Calculated properties

DFT (r2SCAN) run on rhombohedral Co4Sn3Ge3Te6 (#148) finished: cell volume per atom = 22.4 Å³/atom
AMSET without the carriers' screening of phonons (r²SCAN's bands fitted to HSE06's, with spin-orbit coupling) run on orthorhombic tetraindium triselenide (#58), temperature: 600, bands: hse06, carriers: electrons, doping: 19 finished: electron mobility at 600 K (AMSET) = 94 cm² V⁻¹ s⁻¹, electron mobility μ_e at 600 K along the second-highest-mobility axis (AMSET) = 95 cm² V⁻¹ s⁻¹, ratio of POP to total scattering rate for electrons in the pristine crystal at T = 600 K = 98 %, Fröhlich scattering rate for electrons in the pristine material at 600 K = 100.3 per ps, AMSET-calculated mobility at 600 K for an electron concentration of 10¹⁹ cm⁻³ = 91 cm² V⁻¹ s⁻¹, AMSET n-type conductivity at 600 K for n = 10¹⁹ cm⁻³ = 146 S/cm